First-principles data

compound & symmetry & system & functional & remark & hole effective mass (harmonic mean over directions) [m₀] \\
\hline
BaPbZr2O6 & Amm2 & at 12 GPa & GGA-PBE & doubtful & 1.584 \\
Ga4SeS3 & P3m1 & - & PBE+D3(BJ) & - & 0.349 \\
GeSiO4 & Imm2 & - & r²SCAN & doubtful & 2.169 \\
orthorhombic CuGaSTe & I212121, #24 & -1.6% (010) biaxial strain & PBE+D3(BJ) & doubtful: the gap is so narrow that the bands may be inverted & 0.126 \\
monoclinic Y2Cl3 & C2/m, #12 & ε_biax = +3.6% in the (001) plane, all other strains zero & AM05 & doubtful & 2.910 \\
orthorhombic GeSi4C5 & Imm2, #44 & - & GFN1-xTB (tight binding) & doubtful & 0.703 \\
rhombohedral Na2PtO6 & R-3, #148 & - & GGA-PBE & doubtful & 2.444 \\
orthorhombic BaTiO3 & - & [100] axis strained uniaxially by +1.5% & GGA-PBE & doubtful & 1.292 \\